Simulation summary

A C atom (in a molecule with no bond to the surface; bonded to 2 C and 2 Co) of intact adsorbed dicobalt hexacarbonyl tert-butylacetylene on amorphous SiO2 bearing 4.1 OH groups per square nanometer (at a coverage of 0.69/nm²) was studied in r2SCAN ΔSCF on r2SCAN+rVV10 geometries (remark: not checked against measurements; one small patch, and a learned potential made the glass; the surface is metastable, as it has a lower form), where its core-level C 1s binding-energy shift (relative to C bonded to 2 C and 2 Co in gaseous CCTBA) equals -0.61 eV, its initial-state part of the C 1s shift (relative to C bonded to 2 C and 2 Co in gaseous CCTBA) equals 0.02 eV and its final-state (screening) part of the C 1s shift (relative to C bonded to 2 C and 2 Co in gaseous CCTBA) equals -0.63 eV.
A C atom (in C6H16HfN2; bonded to 2 H, N and C; C-N 1.45 Å, C-C 1.53 Å) of the adsorbed product of the step O-H* + O-Hf(NEtMe)3* → (O)2Hf(NEtMe)2* + HNEtMe (earlier: Hf(NEtMe)4 binds at O-H and loses NEtMe as HNEtMe) on hydroxylated α-Al2O3(0001) slab carrying 15.3 bridging OH groups per square nanometer of surface (at a coverage of 0.73/nm²) was studied in r2SCAN ΔSCF on r2SCAN+rVV10 geometries (remark: not checked against measurements; the product may have lower forms), where its ΔBE(C 1s) vs. gas-phase TEMAHf (reference C bonded to 2 H, N and C) equals -0.84 eV, its initial-state part of the C 1s shift (relative to C bonded to 2 H, N and C in gaseous Hf(NEtMe)4) equals -0.09 eV and its final-state (screening) part of the C 1s shift (relative to C bonded to 2 H, N and C in gaseous Hf(NEtMe)4) equals -0.75 eV.
A C atom (in C14H16Ru; bonded to H, 2 C and Ru, and to Ru of the surface) of reacted Ru(EtCp)2 (split into C14H16Ru (on Ru) and 2 × H (on Ru)) on bare Ru(0001) (coverage 0.99 per nm²) was studied in r2SCAN ΔSCF on r2SCAN+rVV10 geometries (remark: not checked against measurements; other products may be lower), where its C 1s binding energy shift relative to C bonded to H, 2 C and Ru in gas-phase Ru(EtCp)2 (1.43, 1.43 and 2.18 Å from its heavy neighbors), with the adsorbate-free surface's work function added equals -0.28 eV, its initial-state part of the C 1s shift (relative to C bonded to H, 2 C and Ru in gaseous Ru(EtCp)2, 1.43, 1.43 and 2.18 Å from its heavy neighbours, after adding the adsorbate-free surface's work function) equals 2.10 eV and its final-state (screening) part of the C 1s shift (relative to C bonded to H, 2 C and Ru in gaseous Ru(EtCp)2, 1.43, 1.43 and 2.18 Å from its heavy neighbours, after adding the adsorbate-free surface's work function) equals -2.38 eV.
A C atom (bonded to 3 H and N; one of 6 alike) of intact adsorbed ZrCp(NMe2)3 on hydroxylated monoclinic HfO2(-111), with 2.3 terminal OH and 2.3 bridging OH per nm² (coverage 0.76 per nm²) was studied in r2SCAN ΔSCF on r2SCAN+rVV10 geometries (remark: not checked against measurements), where its C 1s BE shift vs. C bonded to 3 H and N in ZrCp(NMe2)3(g) equals -0.09 eV, its initial-state part of the C 1s shift (relative to C bonded to 3 H and N in gaseous ZrCp(NMe2)3) equals 0.76 eV and its final-state (screening) part of the C 1s shift (relative to C bonded to 3 H and N in gaseous ZrCp(NMe2)3) equals -0.85 eV.
Within RPBE ΔSCF on r2SCAN+rVV10 geometries, a C atom (bonded to 2 H, O and C) of intact adsorbed EtOH on Mo(110), with half a layer of O in threefold hollows (2×1) (coverage 0.89 per nm²) (remark: not checked against measurements) is found to have a core-level C 1s binding-energy shift (relative to C bonded to 2 H, O and C in gaseous EtOH, after adding the adsorbate-free surface's work function) of -0.59 eV.
Within r2SCAN ΔSCF on r2SCAN+rVV10 geometries, a C atom (bonded to O and 2 C, and to Si of the surface) of intact adsorbed acetone on clean Si(100)-p(2×2) with buckled dimers (at a coverage of 0.85/nm²) (remark: not checked against measurements) is found to have a core-level C 1s binding-energy shift (relative to C bonded to O and 2 C in gaseous acetone) of -3.24 eV, an initial-state part of the C 1s shift (relative to C bonded to O and 2 C in gaseous acetone) of -0.05 eV and a final-state (screening) part of the C 1s shift (relative to C bonded to O and 2 C in gaseous acetone) of -3.19 eV.
A C atom (in C5H5Co; bonded to H, 2 C and Co; one of 5 alike) of reacted CoCp(CO)2 (split into C5H5Co (on Ir) and 2 × CO (on Ir)) on bare Ir(111) surface (at a coverage of 0.98/nm²) was studied in RPBE ΔSCF on r2SCAN+rVV10 geometries (remark: not checked against measurements; other products may be lower), where its core-level C 1s binding-energy shift (relative to C bonded to H, 2 C and Co in gaseous CoCp(CO)2, after adding the adsorbate-free surface's work function) equals -1.47 eV.